DFT results

We ran r2SCAN on RhBe$_5$ in F$\bar{4}$3m and found that its formation energy per atom is -0.39 eV atom⁻¹.

When Sr$_2$AlSbO$_6$ in P4/mmm is calculated with r2SCAN, the formation energy per atom is -2.73 eV atom⁻¹.

We ran r2SCAN on Li3Sc2P3 in R-3m and found that its formation energy per atom is -1.21 eV atom⁻¹.

We ran r2SCAN on PdSi$_2$ in Fm$\bar{3}$m and found that its formation energy per atom is -0.14 eV atom⁻¹.

We ran PBE on RbCdAuS$_2$ in Pcca and found that its formation energy per atom is -0.72 eV atom⁻¹.

We ran HSE06 on Li2SrGeO4 in I-42m and found that its formation energy per atom is -2.31 eV atom⁻¹.

We ran r2SCAN on CaTiTeO$_6$ in Pc and found that its formation energy per atom is -2.34 eV atom⁻¹.

We ran r2SCAN on CuCrSe$_2$ in R3m and found that its formation energy per atom is -0.53 eV atom⁻¹.